{"compound": "CH2CH2CH2CH2CH2CH2 ring adsorbed on Rh(111)", "method": "optB88-vdW//rev-vdW-DF2", "remark": "the same calculation in rev-vdW-DF2 missed its lab check on binding energies", "harmonic-oscillator adsorption free energy at 10 Pa, 200 °C [eV]": 0.24, "harmonic-oscillator adsorption free energy at 10 Pa, 300 °C [eV]": 0.46, "harmonic-oscillator adsorption free energy at 10 Pa, 400 °C [eV]": 0.69}
{"compound": "gas-phase dissociation Nb(NtBu)Br3 → Nb(NtBu)Br2 + Br", "method": "B2GP-PLYP-D3(BJ)//ωB97X-D3(BJ)", "remark": "not checked against measurements", "D_0 [eV]": 4.13}
{"compound": "indium gallium oxide (amorphous, 1 In per 2 Ga)", "system": "O atom (bonded to 2 In and 2 Ga at 1.90 to 2.27 Å), no defects, quench #2", "method": "r2SCAN with semicore states", "remark": "such values missed their lab check; a learned potential made the glass", "C_Q(¹⁷O) [MHz]": -2.55}
{"compound": "HfF4(100) with one added HfF4 unit", "system": "reaction Hf(CH3)* + F* + Al(CH3)3(g) → Hf(CH3)2* + AlF(CH3)2(g) at the added Hf atom (originally bonded to 6 F), simulation cell with a 1.52 nm² cross-section parallel to the surface", "method": "rev-vdW-DF2//r2SCAN+rVV10", "remark": "not checked against measurements", "reaction energy of the ligand's uptake [eV]": 0.43}
{"compound": "Pt in place of one Al atom in the top plane of the Al/Ru-terminated RuAl(110) surface", "method": "r2SCAN+rVV10 on rescaled rev-vdW-DF2 geometries", "remark": "the same calculation in rev-vdW-DF2 missed its lab check on pure metals; the slab may have a lower magnetic state", "E_sub (Pt replacing Al, solid Pt and Al as references) [eV]": 1.57, "energy of segregation from the corresponding site 4.2 Å deep to this site (negative if favorable) [eV]": -0.33}
{"compound": "vanadium disilicide", "space_group": "P6222, No. 180", "system": "off-center P on V's site", "method": "RPBE", "remark": "not checked against measurements", "formation energy relative to the most stable P site in the extreme V-rich limit, where a native defect has zero formation energy [eV]": 5.28, "formation energy relative to the most stable P site in the extreme Si-rich limit, where a native defect has zero formation energy [eV]": 0.42, "E_f − E_f,min for P sites at mid-range chemical potentials [eV]": 2.85}
{"compound": "the gas-phase dissociative ionization e⁻ + HfHCl → HfH⁺ + Cl + 2 e⁻", "method": "PBE0-D3(BJ)//ωB97X-D3(BJ)", "remark": "not checked against measurements", "thermochemical onset at 0 K [eV]": 12.00}
{"compound": "substitutional W atom in the top layer of Ru(10-10)", "method": "rev-vdW-DF2", "remark": "this method missed its lab check on pure metals", "E_sub (W replacing Ru, solid W and Ru as references) [eV]": -0.13, "energy of segregation from the corresponding site 4.6 Å deep to this site (negative if favorable) [eV]": 0.12}
{"compound": "amorphous InGaZnO4 quenched at 270 K/ps", "system": "Zn atom (bonded to 4 O; 2.99 Å from the defect) at an O vacancy holding one H (charge -1; as H on metal; the missing O was bonded to 2 In and 1 Ga; nearest metals Zn at 1.7 Å, In at 2.0 Å, In at 2.5 Å, Zn at 3.0 Å and Ga at 3.5 Å)", "method": "DFT-r2SCAN", "remark": "such values missed their lab check; a learned potential made the glass; it may ionize in a larger cell; metals trap two of the electrons, and in HSE06 such forms are almost never as stable as charge +1", "⁶⁷Zn quadrupolar coupling constant C_Q [MHz]": 23.3, "η (EFG)": 0.54}
{"compound": "In2O3 with an amorphous structure", "system": "reaction In-O + HF → In-F + H-O of one molecule with one In-O bond, at one 2.24 Å bond picked for a low transition state, with the attacked In bonded to 5 O, and the leaving O to 4 In at angles of 97°, 101° and 135° to the bond, in the product", "method": "r2SCAN+rVV10", "remark": "a learned potential made the glass; other bonds change too; the molecule falls apart with no barrier", "net atomic charge on the attacked In (Bader) [e]": 1.95, "AIM charge on the departing oxygen atom [e]": -1.32, "atoms-in-molecules (AIM) net charge of the molecule's fluorine [e]": -0.79, "Bader charge of the transferred hydrogen [e]": 0.66}
{"compound": "reaction ZnH2(g) + e⁻ → ZnH⁺(g) + H⁻(g) + e⁻", "method": "CCSD(T)//ωB97X-D3(BJ)", "remark": "not checked against measurements", "thermochemical onset at 0 K [eV]": 10.47}
{"compound": "aqueous [Ge(OH)5]⁻", "system": "trigonal bipyramidal, singlet", "method": "ωB97M-V/SMD//B3LYP-D4 with no outer waters", "min. Ge–O(hydroxo) Wiberg bond order (WBO)": 0.57, "largest Ge–O(hydroxo) Wiberg bond index": 0.68}
{"compound": "gaseous AlMe(nBu)", "system": "name: butyl(methyl)aluminium", "method": "ωB97X-D3(BJ)", "Hirshfeld atomic charge of Al [e]": 0.32, "sum of Hirshfeld atomic charges over the CH3 ligand [e]": -0.20, "Hirshfeld charge on the butyl ligand [e]": -0.12, "Hirshfeld spin population on the Al atom": 0.77, "CH3 spin population (Hirshfeld)": 0.10, "Hirshfeld spin population on the butyl ligand": 0.13}
{"compound": "BN on the Al/Sc-terminated (111) surface of Al3Sc", "method": "RPBE//rev-vdW-DF2", "remark": "the same calculation in rev-vdW-DF2 missed its lab check", "ΔEf (vs. BH3(g), NH3(g), H2(g)) [eV]": -0.45}
{"compound": "pyridine adsorbed on bare Cu(111)", "system": "coverage 1.14 per nm², intact", "method": "rev-vdW-DF2", "remark": "the same calculation in r2SCAN+rVV10 missed its lab check", "E_slab+ads − E_slab − E_ads,free [eV]": -0.80}
{"compound": "c-boron monoarsenide", "system": "silicon dopant on a boron site (SiB), charge +1, defect conc. 1E20 cm-3, w/o free-carrier scattering", "method": "HSE06 (partly with r2SCAN force constants) + T-matrix and Boltzmann transport", "remark": "the same calculation in r2SCAN missed its lab check on dopants that give free carriers", "lattice thermal conductivity reduction at 300 K [%]": 81, "Δ(1/κ) at 300 K [m K/kW]": 2.6}
{"compound": "zinc-blende InP", "space_group": "F-43m", "system": "P on In's site, in its lowest form at each charge", "method": "DFT-r2SCAN", "isotropic elastic dipole in charge state +2 with the Fermi level at the VBM (positive for lattice expansion) [eV]": -5.2}
{"compound": "aqueous [RuF3(OH)3]²⁻", "system": "octahedral, triplet", "method": "B3LYP-D4/C-PCM with 12 explicit outer waters", "average bond distance r(Ru–F) [Å]": 2.006, "mean ruthenium–oxygen distance for coordinated OH⁻ [Å]": 1.945, "total number of HBs donated to the outer solvating waters": 1, "count of accepted hydrogen bonds from outer-sphere water": 8}
{"compound": "interstitial hydrogen near the interface between amorphous HfO2 and the underlying amorphous In2O3", "system": "site in a-In2O3 at 6.8 Å from interface no. 2, bound to 1 O in the +1 state and to 2 In in the -1 state", "method": "TASK", "remark": "one site in one model; one charge is only metastable; not converged with the cell's size; the same calculation in HSE06 missed its lab check", "(+1/0) charge transition level above the VBM of amorphous In2O3 [eV]": 5.72}
{"compound": "gaseous C3H6", "system": "name: propene", "method": "ωB97X-D3(BJ)", "ZPE [eV]": 2.184}
{"compound": "the aqueous cleavage of the Si-C bond of Si(OH)3-CH2SiH3 (a cluster model of SiC or SiCO) by OH⁻", "system": "3 further explicit waters, etchant at 1 mol/L, associative path", "method": "PBE0-D3(BJ)/SMD//B3LYP-D4", "remark": "this method missed its lab check", "Gibbs free energy barrier at 25 °C (largest rise from the reactants or any preceding minimum) [kJ/mol]": 103.2, "log10(k_Eyring/s⁻¹) per bond at 25 °C with 1 mol/L etchant": -5.3}
{"compound": "polar Pca2₁ phase of HfO2 with 12.5 cat.% Sc and 12.5 cat.% Nb", "system": "fully relaxed, single Hf24Sc4Nb4O64 SQS", "method": "DFT (LDA)", "remark": "not checked against measurements", "BH [GPa]": 226, "polycrystalline shear modulus in the Hill approximation [GPa]": 115}
{"compound": "reaction Ir(MeCp)(chd)(g) + 9/4 (CH3)3CNH2(g) → Ir(s) + 75/8 C2H4(g) + 9/4 HCN(g)", "system": "chd: 1,3-cyclohexadiene", "method": "optB88-vdW//rev-vdW-DF2", "remark": "this method missed its lab check, putting depositions too far uphill", "reaction energy (electronic) [eV]": 9.24, "reaction free energy ΔG(T = 200 °C, pi = 1 bar for each gas) [eV]": 1.63, "reaction free energy ΔG(T = 300 °C, pi = 1 bar for each gas) [eV]": 0.23, "reaction free energy ΔG(T = 400 °C, pi = 1 bar for each gas) [eV]": -1.15}
{"compound": "(2×1) Ge(100) with one chlorine atom chemisorbed on each atom of the surface dimers", "system": "etch step (*Ge)2(*GeCl)GeCl + H2O(g) + H2O(g) → (*Ge)2(*GeCl)Ge(OH) + HCl(g) + H2O(g) (H2O replacing Cl, with a second H2O as the proton's relay), computational cell spanning 1.28 nm² in the surface plane", "method": "HSE06-D3(BJ)//r2SCAN+rVV10", "remark": "its k-points omit Γ, so the gap may be too wide", "computed band gap of the thin slab before the reaction step, including surface states [eV]": 1.69, "E_HOMO (slab, before reaction, vs. vacuum) [eV]": -6.68, "E_LUMO (slab, before reaction, vs. vacuum) [eV]": -5.00, "computed thin-slab E_gap incl. surface states after reaction and desorption of any volatile product [eV]": 1.69, "highest occupied orbital energy ε_HOMO of the slab relative to E_vac (post-step, any volatile product removed) [eV]": -6.58, "vacuum-aligned lowest unoccupied level of the product slab, free of gaseous products [eV]": -4.89}
{"compound": "amorphous In-Ga-Zn-O (In:Ga:Zn = 1:1:2)", "system": "O atom (neighbours Ga at 1.89 Å (which has 4 O), Zn at 1.97 Å (4 O), Zn at 2.01 Å (4 O), Zn at 2.04 Å (4 O); 2.21 Å from the defect) at an O vacancy (charge +2; the missing O was bonded to 2 Ga and 1 Zn; nearest metals Ga at 1.7 Å, Zn at 1.9 Å, Ga at 1.9 Å, Zn at 3.3 Å and In at 3.3 Å)", "method": "HSE06 ΔSCF on r2SCAN geometries", "remark": "not checked against measurements; a learned potential made the glass; the structure isn't a minimum in HSE06; includes a lasting rearrangement of the glass; without the cell's charged background, about 0.2 eV higher per unit of positive charge", "O 1s core-level binding energy shift relative to the O average in the defect-free film [eV]": 0.98}
{"compound": "rhombohedral aluminum trifluoride", "system": "tantalum dopant on an aluminum site (TaAl)", "method": "DFT-HSE06", "shortest Ta–F bond length, q = +2 [Å]": 1.89, "Ta dopant offset from the lattice site at q = +2 [Å]": 0.00, "shortest Ta–F bond length, q = +1 [Å]": 1.94, "Ta dopant offset from the lattice site at q = +1 [Å]": 0.01, "shortest Ta–F bond length, q = 0 [Å]": 2.03, "Ta dopant offset from the lattice site at q = 0 [Å]": 0.00}
{"compound": "an isolated pair of neutral Si and Ti atoms", "system": "lowest electronic state found, head-on collision, by centre-of-mass energy", "method": "scalar-relativistic Hartree-Fock", "remark": "not checked against measurements", "r_min at 3 eV [Å]": 1.836, "r_min at 10 eV [Å]": 1.503, "r_min at 30 eV [Å]": 1.215, "r_min at 100 eV [Å]": 0.935, "r_min at 300 eV [Å]": 0.676, "r_min at 1000 eV [Å]": 0.4381}
{"compound": "gas-phase GeCl⁺ production via e⁻ + GeCl(OH) → GeCl⁺ + OH + 2e⁻", "method": "r2SCAN-D4//ωB97X-D3(BJ)", "remark": "not checked against measurements", "thermochemical onset at 0 K [eV]": 11.87}
{"compound": "asymmetric 45.0° grain boundary (4 -4 1)/(-1 -14 10) (Σ99) in bcc Mo", "method": "DFT-r2SCAN", "circumradius of the largest empty Delaunay sphere through the nuclei [Å]": 2.28}
{"compound": "a-Si3N4 with 4.3 NH2/nm² and 4.3 NH/nm²", "system": "reaction N-H* + SiH(NMe2)3 → N-SiH(NMe2)2* + HNMe2 (SiH(NMe2)3 = tris(dimethylamino)silane), cell footprint 1.16 nm²", "method": "optB88-vdW//r2SCAN+rVV10", "remark": "r2SCAN+rVV10 missed its lab check on barriers; its edge-sharing tetrahedra may be unusually reactive; one patch of a glass that a learned potential made; the slab has a lower form", "apparent barrier (transition state vs. separated reactants) [eV]": 0.30}
{"compound": "TiN (100), bare", "system": "reaction Ru(chd)(CO)3 → C9H7O3Ru* + H* (by C-H scission, on the surface's metal atoms; Ru(chd)(CO)3 = tricarbonyl(1,3-cyclohexadiene)ruthenium), 1.16 nm² periodic slab, gas held at 10 Pa", "method": "transition-state theory on optB88-vdW//r2SCAN+rVV10", "remark": "r2SCAN+rVV10 missed its lab check on sticking probabilities; a higher saddle may lie on the way", "Arrhenius activation energy referenced to the adsorbed state at 250 °C [eV]": 1.05, "lg(k/s⁻¹) for the reaction starting from the adsorbed state, 250 °C": 4.5, "log kb (base 10, backward reaction, s⁻¹) at 250 °C": 4.4, "log10 of the reactive sticking coefficient at 250 °C": -3.4}
{"compound": "reaction Hf(HN(CH3)2)(N(CH3)2)2(NH)* → Hf(N(CH3)2)2(NH)* + HN(CH3)2* on Hf/N-terminated HfN(100)", "method": "rev-vdW-DF2", "remark": "this method puts whole depositions too far uphill; the program warned about an electronic state", "reaction energy with each species adsorbed separately [eV]": 0.07}